Simulation summary

formula & case & functional & remark & segregation energy from a substitutional site in bulk NiSi2 (negative if bound) [eV] \\
\hline
W_Ni substitutional defect at the Σ5 (310)[001] symmetric tilt GB in NiSi$_{2}$ (fluorite) & Ni-site substitution at the site of greatest compression, GB area per solute 0.92 nm² & r2SCAN meta-GGA & not checked against measurements & 1.06 \\
Ti on a Si site at the Si-terminated NiSi$_{2}$(111)/O-terminated α-quartz SiO$_{2}$(0001) coincidence interface & most compressed Si site substituted (one solute per 0.88 nm²), 7:4 commensurate cells, misorientation 19.1°, SiO$_{2}$ strains 2.4% and 2.4% & r2SCAN meta-GGA & not checked against measurements; an idealized interface, with no sites tried inside the SiO2; the partner has distorted & -0.42 \\